Calculated properties

Formula & Symmetry & Method & Result & experiment \\
\hline
Mg3InGa2 & P4/mmm & r²SCAN & principal EFG component V_zz at the In site -2.08 ×10²¹ V/m²; η_Q(In) 0.00; absolute value of the nuclear quadrupole coupling constant of indium 38.8 MHz; highest nuclear quadrupole resonance frequency of indium 6.47 MHz; principal EFG component V_zz at the Ga site -3.23 ×10²¹ V/m²; η_Q(Ga) 0.00 & - \\
Ca2Pt4AgSi3 & P-4m2 & r²SCAN & average volume of calcium atoms by Bader partitioning 13.0 Å^3; average volume of platinum atoms by Bader partitioning 24.7 Å^3; average volume of silver atoms by Bader partitioning 17.6 Å^3; average volume of silicon atoms by Bader partitioning 13.0 Å^3 & - \\
Y5Co5Ga & Cmcm & r²SCAN & Y 4d partial density of states at the Fermi level per eV per Y atom 0.53; Co 3d partial density of states at the Fermi level per eV per Co atom 0.49; Ga 4s partial density of states at the Fermi level per eV per Ga atom 0.017; Ga 4p partial density of states at the Fermi level per eV per Ga atom 0.48 & - \\
C18H11F & P21 & r2SCAN+rVV10 & cell volume per atom 10.1 Å³/atom & - \\
Ag₅La₆ & Immm & r²SCAN & imaginary part of the interband dielectric function at 0.5 eV 74; imaginary part of the interband dielectric function at 0.75 eV 32; imaginary part of the interband dielectric function at 1 eV 20; imaginary part of the interband dielectric function at 1.25 eV 18; imaginary part of the interband dielectric function at 1.5 eV 18; imaginary part of the interband dielectric function at 2 eV 12 & - \\
CuO₆Se₂Zn & P2₁/c & r2SCAN+U & Cu atomic magnetic moment μ(Cu) 0.72 Bohr magnetons & - \\
BaPd5Sn3 & Cmcm & r²SCAN & CIE L* 80; a* coordinate in CIELAB color space 0.00; CIELAB b* 6; metric chroma C*_ab 6 & - \\
Cm₂AsS & R3̄m & r²SCAN & formation energy per atom -1.90 eV atom⁻¹ & - \\
C₂Nb₄SSn & P6̄m2 & r²SCAN & ε′(633 nm) -8.1; dielectric loss factor ε″ at 633 nm wavelength 17 & - \\
MgSn₂Zn & P4/mmm & r²SCAN & CIE L* 92; a* coordinate in CIELAB color space 1; CIELAB b* 1; metric chroma C*_ab 2 & - \\
Co₂H₉K₃ & P6₃/mmc & r²SCAN & in-plane electron effective mass m*_ab 2.5 m₀; effective electron mass in the c direction 1.1 m₀ & - \\
AgMg₂Rh & P4/mmm & r²SCAN & cell volume per atom 16.1 Å³/atom & - \\
C₁₃H₂₀Br₂O₅ & P1 & r2SCAN+rVV10 shifted to the HSE06 gap & long-wavelength index of refraction 1.62; optical dielectric constant 2.64; RI at 589 nm 1.64; optical anisotropy Δn in the long-wavelength limit 0.079; birefringence Δn at 589 nm 0.084; ν_d 57 & - \\
Sc2NiRhAl4 & Amm2 & r²SCAN & average volume of scandium atoms by Bader partitioning 11.6 Å^3; average volume of nickel atoms by Bader partitioning 26.8 Å^3; average volume of rhodium atoms by Bader partitioning 32.5 Å^3; average volume of aluminum atoms by Bader partitioning 12.2 Å^3 & - \\
K4ReO4 & C2/m & r²SCAN & hole effective mass at 21° from the a axis 19 m₀; m_h* along b 19 m₀; hole effective mass at 21 degrees from the direction perpendicular to the ab plane 37 m₀ & - \\
BaCaCl₆Rb₂ & P2₁/c & r2SCAN+rVV10 & electron DOS effective mass 0.43 m₀; effective DOS N_c (T = 300 K) 7.1e+18 cm⁻³; energy difference between the first and second conduction bands 0.42 eV; effective mass of holes 9.5 m₀; m*_DOS,h 13 m₀; valence band effective density of states N_v at room temperature 1.2e+21 cm⁻³ & - \\
K3IrO5 & P3121 & r²SCAN & minimum Ir–O interatomic distance 1.80 Å; minimum K–O interatomic distance 2.60 Å & - \\
AlNOZn & Pca2₁ & r²SCAN & bulk modulus B_0 177 GPa & - \\
Pd6BP & R-3 & r²SCAN & cell volume per atom 14.4 Å³/atom & - \\
AgMn7O12 & Im-3 & r2SCAN+U & volume scaling exponent of the magnetic moment 0.41; bulk modulus of elasticity 204 GPa & - \\
CsAgIn2Br8 & P-3 & r2SCAN+rVV10 & in-plane electron effective mass m*_ab 0.37 m₀; effective electron mass in the c direction 0.41 m₀ & - \\
Cs₂InP₂Rb & Ibam & r2SCAN + SOC & SOC-induced valence-band spin splitting 0.00 meV; spin-splitting parameter α of the valence band 0.00 eV Å; conduction-band spin splitting Δ_c 0.00 meV; coefficient α of the linear-in-k spin splitting in the conduction band 0.00 eV Å & - \\
Cl₄F₂Rb₂V & C2/m & r2SCAN+U+rVV10 & principal EFG component V_zz at the Rb site -1.13 ×10²¹ V/m²; η_Q(Rb) 0.43; absolute value of the nuclear quadrupole coupling constant of rubidium 3.64 MHz; highest nuclear quadrupole resonance frequency of rubidium 1.88 MHz; principal EFG component V_zz at the V site 0.60 ×10²¹ V/m²; η_Q(V) 0.71 & - \\
La2Mo2Ge2C & C2/m & r²SCAN & E_F-referenced center of mass of the occupied Ge 4s partial DOS -8.72 eV; germanium 4p occupation number per atom 2.9; E_F-referenced center of mass of the occupied Ge 4p partial DOS -2.64 eV; carbon 2p occupation number per atom 3.1; E_F-referenced center of mass of the occupied C 2p partial DOS -3.09 eV & - \\
tetragonal AgO₃Ta & - & r²SCAN & G 99.6 GPa; E 255 GPa; Poisson's ratio σ 0.28; crystal density 9.21 g/cc; bulk modulus of elasticity 188 GPa; universal anisotropy factor A_U 1.1 & AgO3Ta (perovskite type): density = 9.244 g/cm³ (X-ray cell volume) \\
AuI₅Rb₂ & I4mm & r2SCAN+rVV10 & electron DOS effective mass 0.63 m₀; effective DOS N_c (T = 300 K) 1.3e+19 cm⁻³; energy difference between the first and second conduction bands 2.55 eV; effective mass of holes 0.26 m₀; m*_DOS,h 1.5 m₀; valence band effective density of states N_v at room temperature 4.4e+19 cm⁻³ & - \\
BaS₂Sr & P6₃/mmc & r2SCAN+rVV10 & Pugh's ductility index (B/G) 1.72; longitudinal speed of sound 4.64 km s⁻¹; speed of sound (transverse waves) 2.66 km s⁻¹; Debye-averaged speed of sound 2.95 km s⁻¹; Debye temperature 284 K; κ_L,min 0.58 W/mK & - \\
BaCrRuP2 & I-4m2 & r²SCAN & 11 component of the elastic stiffness tensor in Voigt notation 158 GPa; 12 component of the elastic stiffness tensor in Voigt notation 45.5 GPa; 13 component of the elastic stiffness tensor in Voigt notation 58.2 GPa; 33 component of the elastic stiffness tensor in Voigt notation 104 GPa; 44 component of the elastic stiffness tensor in Voigt notation 39.1 GPa; 66 component of the elastic stiffness tensor in Voigt notation 70.6 GPa & - \\
BaNiPdGe2 & I-4m2 & r²SCAN & ε′(633 nm) -4.7; dielectric loss factor ε″ at 633 nm wavelength 9.6 & - \\
C₅H₆ClN₃O₂ & P1̄ & r2SCAN+rVV10 & bulk modulus B_0 15 GPa & - \\
AcK₂S₄U & P2/m & r2SCAN+rVV10 & average electron effective mass 0.49 m₀ & - \\
Tl2TcBr5Cl & I4mm & r2SCAN+rVV10 & hole effective mass in the ab plane 1.8 m₀; m*_h,∥c 4.4 m₀ & - \\